First-principles data

InGa3Se2S2 (P3m1), Br substituting for Se (site 1 of 2), 12.5% Br / PBE+D3(BJ) / lattice constant a 3.769 Å / mean distance from the doped site to its 3 nearest neighbours 2.694 Å / change in volume per atom 1.076 %
trigonal LiGaS2 (P3m1), neutral vacant S site (next to 1 Ga and 3 Li), 36-atom cell, μ_i = μ_i(pure element) / PET-OMat-S+D3(BJ) (machine-learned potential) / defect formation energy 1.64 eV